Formula & Case & Functional & Shortest bond length Hf-Cl [Å] & Longest bond length Hf-Cl [Å] & Shortest bond length Hf-O (to the surface) [Å] & Longest bond length Hf-O (to the surface) [Å] & Height above the adsorbate-free surface's top heavy atom [Å] \\
\hline
bare, unpassivated (101) surface of the anatase polymorph of TiO₂ & Hf atom (bonded to 4 Cl, and to 3 O of the surface) of intact adsorbed HfCl4, θ = 0.86 nm⁻² & r²SCAN+rVV10 & 2.34 & 2.56 & 2.07 & 2.81 & 1.3 \\